Computed values

Co2MnO6 (space group Cmce) | r2SCAN+U+rVV10 | hole mass within layers 2.2 m_e | hole density of states mass 3.1 m_e | effective density of valence states at 300 K 1.4e+20 per cm³ | distance to the next valence band of its spin 0.00 eV | distance to the valence top of the other spin 0.09 eV
K2AgBiF6 (space group P21/c) | DFT (r2SCAN) | nearest neighbours (Bi–F) 2.26 Å | nearest neighbours (Ag–F) 2.43 Å | nearest neighbours (K–F) 2.64 Å
Cs2NaCuF6 (space group Fm-3m) | DFT (r2SCAN) | elastic constant (C11) 61.9 GPa | elastic constant (C12) 33.9 GPa | elastic constant (C44) 27.1 GPa
Rb2CuScCl6 (space group Fm-3m) | r2SCAN+rVV10 | electron effective mass 7.70 m_e
AuAs$_3$Te$_4$ (space group #139) | r2SCAN+rVV10 | formation energy 0.07 eV/atom
ZnPt$_3$Ni (space group #12) | DFT (r2SCAN) | magnetisation 0.19 T | spin polarisation at Fermi level -30 %
SnZrScC (space group #186) | DFT (r2SCAN) | mean interband ε2 from 800 to 2500 nm 32
VTiGeC (space group #186) | DFT (r2SCAN) | field gradient Vzz (Ti) 1.67 ×10²¹ V/m² | field gradient's asymmetry (Ti) 0.00 | quadrupole coupling size (Ti) 9.97 MHz | highest NQR line (Ti) 2.14 MHz | field gradient Vzz (V) -0.30 ×10²¹ V/m² | field gradient's asymmetry (V) 0.00
Zr3SnN (space group Cmcm) | DFT (r2SCAN) | absorption of a small sphere in water (400 to 700 nm) 16 μm²/μm³ | absorption of a small sphere in water (700 to 1350 nm) 5.7 μm²/μm³
RhCrZr$_2$ (space group #123) | DFT (r2SCAN) | field gradient Vzz (Zr) -0.56 ×10²¹ V/m² | field gradient's asymmetry (Zr) 0.00 | quadrupole coupling size (Zr) 2.37 MHz | highest NQR line (Zr) 0.710 MHz | field gradient Vzz (Cr) 2.29 ×10²¹ V/m² | field gradient's asymmetry (Cr) 0.00
CoRuSe2 (space group P-4m2) | r2SCAN+rVV10 | reflectance (450 nm) 42 % | reflectance (550 nm) 49 % | reflectance (633 nm) 47 % | reflectance (650 nm) 48 %
Sr2Pd4Ga3Sb (space group P-4m2) | DFT (r2SCAN) | quadrupole coupling size (Sb) 199 MHz | highest NQR line (Sb) 59.6 MHz
PtBaTeO$_6$ (space group #149) | DFT (r2SCAN) | bulk over shear modulus 2.54 | longitudinal sound speed 4.87 km/s | transverse sound speed 2.48 km/s | mean sound speed 2.78 km/s | Debye temperature 331 K | minimum lattice thermal conductivity 0.88 W/(m K)
Pr(NO$_3$)$_3$·6H$_2$O (space group #2) | r2SCAN+rVV10 | electrons per atom (filled shells, N 2p) 1.8 | band centre from the valence band top (filled shells, N 2p) -7.63 eV | electrons per atom (filled shells, H 1s) 0.4 | band centre from the valence band top (filled shells, H 1s) -6.63 eV | electrons per atom (filled shells, Pr 5d) 1.1 | band centre from the valence band top (filled shells, Pr 5d) -3.50 eV
In$_5$Ag$_4$Ca$_2$ (space group #71) | DFT (r2SCAN) | plasma frequency 4.80 eV | rms Fermi velocity 7.57 ×10⁵ m/s | resistivity times mean free path 17.6 ×10⁻¹⁶ Ω m² | lowest plasma frequency 4.48 eV | highest plasma frequency 5.22 eV | resistivity times mean free path along best axis 16.3 ×10⁻¹⁶ Ω m²
CoZnP$_2$O$_7$ (space group #14) | r2SCAN+U | shear modulus 55.5 GPa | Young's modulus 146 GPa | Poisson ratio 0.31 | density 4.09 g/cm³ | hydrostatic bulk modulus 128 GPa | universal anisotropy index 0.41
PuZnKCl$_6$ (space group #163) | hybrid DFT (HSE06) | calculated least direct gap 3.66 eV
USnSe3 (space group P21/m) | r2SCAN+rVV10 | electrons per atom (filled shells, Se 4p) 4.4 | band centre from the valence band top (filled shells, Se 4p) -2.90 eV
AgAuZn4 (space group C2/m) | DFT (r2SCAN) | field gradient Vzz (Ag) 3.69 ×10²¹ V/m² | field gradient's asymmetry (Ag) 0.64
ThRb$_2$Br$_5$Cl (space group #107) | r2SCAN+rVV10 | formation energy -2.08 eV/atom
RuHoB$_4$ (space group #55) | DFT (r2SCAN) | formation energy -0.71 eV/atom
Mn$_3$OF$_8$ (space group #9) | r2SCAN+U | elastic constant (C44) 54.0 GPa | elastic constant (C55) 53.2 GPa | elastic constant (C66) 39.4 GPa | elastic constant (C15) -21.1 GPa | elastic constant (C25) 19.0 GPa | elastic constant (C35) 5.2 GPa
Li2IrO4 (space group C2/m) | DFT (r2SCAN) | cohesive energy with spin-orbit coupling 4.37 eV/atom
CuNb (space group #63) | DFT (r2SCAN) | states at the Fermi level 0.62 per eV per atom